{"formula": "boron diffusing along the Si²⁺–O–Si⁴⁺ bridge (across site 21, ∠Si–O–Si = 150°) in Si(001)/SiO2 interface model B with net charge +1", "xc": "PET-MAD (a learned potential)", "formation energy referenced to the atom in crystalline Si and the host in the same charge state [eV]": 2.85, "reaction energy ΔE for the diffusion step [eV]": 0.123}
{"formula": "Cu jump (q = +1) via O–Si⁴⁺–O in a-SiO2 (model B, site 70, θ(Si–O–Si) = 132°, 141°)", "xc": "HSE06", "formation energy referenced to the atom in crystalline Si and the host in the same charge state [eV]": -0.807, "reaction energy ΔE for the diffusion step [eV]": -3.32, "migration energy [eV]": 0.00326}
{"formula": "F jump across site 22 along the 141° Si3+–O–Si4+ linkage in model A of the (111) Si/SiO2 interface with -2.4% applied strain and a net charge of -1", "xc": "HSE06 (VASP, on a learned potential's structure)", "formation energy referenced to the atom in crystalline Si and the host in the same charge state [eV]": -3.10, "reaction energy ΔE for the diffusion step [eV]": 1.75}
{"formula": "H (q = +1) diffusing via the O-Si⁴⁺-O path in amorphous SiO2 (model A, site 40, Si-O-Si bond angles of 128° and 128°)", "xc": "PET-MAD (a learned potential)", "formation energy referenced to the atom in crystalline Si and the host in the same charge state [eV]": -0.83, "reaction energy ΔE for the diffusion step [eV]": 0.564}